DFT results

With rVV10, we obtain for Ge substituting for Sb (next to 3 Ag) in Ba2AgAuSb2 (P-6m2) (1 in 8) (remark: doubtful: it includes the strain energy of another functional's geometry) a substitution energy E_sub of 1.1 eV. With MACE-MPA-0 (machine-learned potential), we obtain for an Ag dopant on a Zn site in ZnInPS (No. 160) (1 in 7) a substitution energy E_sub of 0.9 eV. Calculations on a Bi dopant on a Ge site (site 1 of 3) in Ba2MgAu3Ge4 (No. 115) (1 in 16) with SOGGA (remark: doubtful: it includes the strain energy of another functional's geometry) yield a substitution energy E_sub of 0.4 eV. Calculations on a Br dopant on a Se site (site 4 of 4) in Zr3S2Se4 (No. 156) (1 in 16) with HSE06+D3(BJ) (remark: doubtful: it includes the strain energy of another functional's geometry) yield a substitution energy E_sub of -0.1 eV. With HSE, we obtain for a Hg dopant on a Cd site (site 6 of 6) in cadmium monosulfide (No. 8) (1 in 18) a substitution energy E_sub of 1.1 eV. Calculations on a Ge dopant on an Al site (site 2 of 2) in D022 niobium trialuminide (1 in 27) with HSE (remark: doubtful: it includes the strain energy of another functional's geometry) yield a substitution energy E_sub of 0.7 eV. Calculations on Ni substituting for Co in TaCo2Al (Fm-3m) (1 in 16) with GGA-PBEsol yield a substitution energy E_sub of 0.2 eV. Calculations on a Si dopant on an Al site (site 2 of 2) in Zr8Al4CN3 (No. 164) (1 in 12) with PET-OMat-S (machine-learned potential) yield a substitution energy E_sub of -0.2 eV. Calculations on Se substituting for S in La6SbTe3S2 (C2/m) (1 in 6) with BEEF-vdW (remark: doubtful: it includes the strain energy of another functional's geometry) yield a substitution energy E_sub of 0.4 eV. Calculations on a S dopant on a N site (site 2 of 2) in Mg3HfTi2N6 (No. 12) (1 in 18) with r²SCAN (remark: doubtful) yield a substitution energy E_sub of 1.4 eV. Calculations on a W dopant on a Sb site (site 2 of 2) in In4Sb3Se (No. 121) (1 in 12) with HSE yield a substitution energy E_sub of 5.0 eV. Calculations on a Te dopant on a S site (next to 2 Mo and 1 Ta) in Ta2NbMoS8 (No. 25) (1 in 16) with PET-OMAD-S (machine-learned potential) (remark: doubtful: it includes the strain energy of another functional's geometry) yield a substitution energy E_sub of 1.0 eV.